According to DFT (LDA), Zr3Mo3GaSn (space group R3) (+2.25% uniaxial strain along [1-100], other dimensions held) has a density of states within about 0.2 eV of the Fermi energy of 1.062 states/eV per atom, an E(ε) − E(0) of 5.319 meV/atom and an applied uniaxial stress (σ > 0 for tension) of 4.745 GPa.
According to PBEsol+SOC, bismuth (space group Fm-3m) (remark: doubtful) has a density of states within about 0.2 eV of the Fermi energy of 0.651 states/eV per atom.
At the DFT (PBEsol) level, Ta2CSi (space group Pmc21) shows a density of states within about 0.2 eV of the Fermi energy of 0.306 states/eV per atom.
According to DFT (LDA), VSnSe4 (space group P3m1) (on the lattice of VSnS4) has a density of states within about 0.2 eV of the Fermi energy of 0.456 states/eV per atom, a spin polarisation in the vicinity of the Fermi level of 5.56 % and a maximum atom-resolved spin moment of 0.694 μB.